{"formula": "zincblende aluminum arsenide", "sg": "No. 216", "case": "vacancy on the Al sublattice, q = -3", "xc": "HSE06 (partly with r2SCAN force constants) + T-matrix", "remark": "not checked against measurements; the defect's scattering is probably a little low; a charged defect's resonance can depend on the cell's size; the change in the bonds probably reaches beyond the atoms calculated; a lower structure may have been missed; this charge state may not be the stable one", "lowest resonant phonon-scattering frequency (sharp or broad, from the scattering phase shifts) [THz]": 3.2}
{"formula": "wurtzite aluminum nitride", "sg": "No. 186", "case": "W_Al, defect charge +1, spin magnetic moment 2 μB", "xc": "r2SCAN + T-matrix", "remark": "not checked against measurements; the defect's scattering is probably a little low; a charged defect's resonance can depend on the cell's size; leaves out scattering by the defect's spin or reorientation", "lowest resonant phonon-scattering frequency (sharp or broad, from the scattering phase shifts) [THz]": 2.3}
{"formula": "4H-silicon carbide", "case": "Rh_C, 4H polytype, quasicubic carbon site, +1 charge state", "xc": "r2SCAN + T-matrix", "remark": "not checked against measurements; the defect's scattering is probably a little low; a charged defect's resonance can depend on the cell's size", "lowest resonant phonon-scattering frequency (sharp or broad, from the scattering phase shifts) [THz]": 2.3}
{"formula": "c-silicon", "case": "N_Si, charge state -1, N relaxed off-center", "xc": "r2SCAN + T-matrix", "remark": "not checked against measurements", "lowest resonant phonon-scattering frequency (sharp or broad, from the scattering phase shifts) [THz]": 7.0}
{"formula": "zincblende GeSi", "case": "Ta_Si, ordered model, q = +1, Ta relaxed off-site, interstitial–vacancy-like geometry", "xc": "PBEsol (partly with r2SCAN force constants) + T-matrix", "remark": "not checked against measurements; from a small supercell, whose images affect the defect strongly; the real, disordered material conducts heat much less well; the force constants are rough", "lowest resonant phonon-scattering frequency (sharp or broad, from the scattering phase shifts) [THz]": 1.5}